First-principles data

CHGNet 0.3.0 (machine-learned potential) predicts that Al<sub>2</sub>GaInN<sub>4</sub> (space group I-4, No. 82) (+3% equibiaxial strain in (001)) has an average volume per atom of 12.3 Å³ per atom.